Simulation summary

1. a-InGaZnO4 (low density, 4.75 g/cc), O atom (of those within 4 Å) whose 1s level changes most at an O vacancy (charge +2): r2SCAN with half a core hole (remark: such values missed their lab check; a learned potential made the glass; some sites include a lasting rearrangement of the glass) O K-edge XANES centroid energy (max. of 15 sites, range 528–548 eV, broadening 1 eV, calibrated to the expt. ZnO peak) 539.22 eV, O K-edge NEXAFS centroid variability between sites (1 SD, n = 15) 0.32 eV, O K-edge XAS onset shift vs. the same atom without the defect (mean of 15 sites) -0.15 eV, change in onset energy of an atom's O K-edge absorption on introducing the defect, lowest of 15 sites -1.02 eV, O K-edge absorption onset shift relative to the same atom without the defect, maximum over 15 sites 0.82 eV, standard deviation (1σ) of the O K-edge absorption onset shift over 15 sites 0.49 eV